Calculated properties

## alpha-quartz SiO₂, Si-site Ga complexed with an interstitial Na atom, charge +1, spin 1/2, about C1 symmetry, nucleus: Na with 6 O at 2.18 to 2.58 Å, part of the defect, 3.47 Å from the atom with the most spin
PBEsol on HSE06 geometries results
remark: HSE06, which gave the structure, may spread the hole too far; the isotropic part lacks core polarization
isotropic ²³Na HFCC: -0.13 MHz
anisotropic ²³Na hyperfine constant b (A∥ = a + 2b): 0.30 MHz

## baddeleyite-type HfO₂, Hf-site Os, charge +1, spin 3/2, about C1 symmetry, nucleus: O with 3 Hf at 2.06 to 2.13 Å, 2.77 Å from the atom with the most spin
HSE results
¹⁷O HFC principal value Aii (lowest in magnitude): -2.39 MHz
principal component of A(¹⁷O) with the second-largest magnitude: -2.42 MHz
¹⁷O HFC principal value Aii (greatest in magnitude): -8.32 MHz
core-polarisation term of the isotropic ¹⁷O HFCC: 1.29 MHz